First-principles data

According to r²SCAN, Au6GaSb2 [C2/m] has an average Bader volume of Au of 22.5 Å3, an average Bader volume of Ga of 14.5 Å3 and an average Bader volume of Sb of 23.5 Å3.
At the r²SCAN level, YO [Pmmn] shows an average Bader volume of Y of 20.7 Å3 and an average Bader volume of O of 16.1 Å3.
According to r²SCAN, Ga$_4$Pd$_3$IrSr$_2$ [#115] has an average Bader volume of Sr of 18.1 Å3, an average Bader volume of Ir of 24.5 Å3, an average Bader volume of Pd of 23.1 Å3 and an average Bader volume of Ga of 16.5 Å3.
According to r2SCAN+U, Rb2PuF5 [Pnma] has an average Bader volume of Rb of 24.7 Å3, an average Bader volume of Pu of 18.5 Å3 and an average Bader volume of F of 16.4 Å3.
According to r²SCAN, ZnRhSr [#129] has an average Bader volume of Sr of 22.9 Å3, an average Bader volume of Rh of 23.4 Å3 and an average Bader volume of Zn of 24.6 Å3.
At the r2SCAN+rVV10 level, C$_5$H$_{11}$N$_2$O$_5$P [#2] shows an average Bader volume of C of 9.7 Å3, an average Bader volume of H of 3.5 Å3, an average Bader volume of P of 2.9 Å3, an average Bader volume of O of 18.0 Å3 and an average Bader volume of N of 15.7 Å3.
According to r²SCAN, InSr$_2$SbO$_6$ [#12] has an average Bader volume of Sr of 16.3 Å3, an average Bader volume of In of 11.0 Å3, an average Bader volume of Sb of 8.7 Å3 and an average Bader volume of O of 13.6 Å3.
According to r2SCAN+rVV10, AmCuRb2Cl6 [C2/m] has an average Bader volume of Rb of 28.6 Å3, an average Bader volume of Cu of 11.5 Å3, an average Bader volume of Am of 20.0 Å3 and an average Bader volume of Cl of 31.0 Å3.
According to r2SCAN+U, K3La2CeO6 [C2/m] has an average Bader volume of K of 20.0 Å3, an average Bader volume of La of 19.4 Å3, an average Bader volume of Ce of 18.7 Å3 and an average Bader volume of O of 17.2 Å3.
At the r²SCAN level, IrMgCa [#189] shows an average Bader volume of Ca of 13.6 Å3, an average Bader volume of Mg of 7.0 Å3 and an average Bader volume of Ir of 41.2 Å3.
According to r2SCAN+rVV10, SnSr$_2$SeS$_3$ [#40] has an average Bader volume of Sr of 19.7 Å3, an average Bader volume of Sn of 17.8 Å3, an average Bader volume of Se of 34.2 Å3 and an average Bader volume of S of 33.8 Å3.
According to r2SCAN+rVV10, Sr5IrSnN2 [P4/mmm] has an average Bader volume of Sr of 22.0 Å3, an average Bader volume of Ir of 41.4 Å3, an average Bader volume of Sn of 64.4 Å3 and an average Bader volume of N of 16.2 Å3.
According to r²SCAN, IrCu$_2$O$_5$ [#15] has an average Bader volume of Cu of 8.4 Å3, an average Bader volume of Ir of 11.2 Å3 and an average Bader volume of O of 10.9 Å3.
According to r2SCAN+U, Pu$_2$Rb$_3$Br$_8$ [#12] has an average Bader volume of Rb of 29.2 Å3, an average Bader volume of Pu of 24.1 Å3 and an average Bader volume of Br of 43.8 Å3.
According to r²SCAN, MnCoN$_2$ [#122] has an average Bader volume of Co of 9.7 Å3, an average Bader volume of Mn of 8.7 Å3 and an average Bader volume of N of 11.3 Å3.
At the r2SCAN+rVV10 level, GaPoI [#58] shows an average Bader volume of Ga of 19.4 Å3, an average Bader volume of Po of 40.9 Å3 and an average Bader volume of I of 46.8 Å3.
At the r²SCAN level, ZnPd$_2$Ti$_4$ [#166] shows an average Bader volume of Ti of 12.9 Å3, an average Bader volume of Pd of 21.4 Å3 and an average Bader volume of Zn of 14.6 Å3.
According to r²SCAN, Au$_9$Ca$_3$Sb$_2$ [#71] has an average Bader volume of Ca of 14.1 Å3, an average Bader volume of Au of 24.4 Å3 and an average Bader volume of Sb of 23.1 Å3.
At the r²SCAN level, ZnRh$_6$Ti$_5$ [#71] shows an average Bader volume of Ti of 9.4 Å3, an average Bader volume of Rh of 19.2 Å3 and an average Bader volume of Zn of 11.8 Å3.
According to r²SCAN, Hg$_3$OCl$_4$ [#198] has an average Bader volume of Hg of 22.4 Å3, an average Bader volume of O of 13.8 Å3 and an average Bader volume of Cl of 29.7 Å3.
According to r²SCAN, PtGeSe [#14] has an average Bader volume of Pt of 20.8 Å3, an average Bader volume of Ge of 15.1 Å3 and an average Bader volume of Se of 21.8 Å3.
At the r²SCAN level, Ti$_8$C$_5$ [#166] shows an average Bader volume of Ti of 11.6 Å3 and an average Bader volume of C of 13.5 Å3.
At the r²SCAN level, Al$_3$PdRh$_2$Zr$_2$Hf [#38] shows an average Bader volume of Hf of 14.1 Å3, an average Bader volume of Zr of 14.1 Å3, an average Bader volume of Rh of 26.1 Å3, an average Bader volume of Pd of 28.3 Å3 and an average Bader volume of Al of 10.7 Å3.
According to r²SCAN, Rh$_6$MnCr$_2$ [#12] has an average Bader volume of Cr of 10.0 Å3, an average Bader volume of Mn of 10.6 Å3 and an average Bader volume of Rh of 15.3 Å3.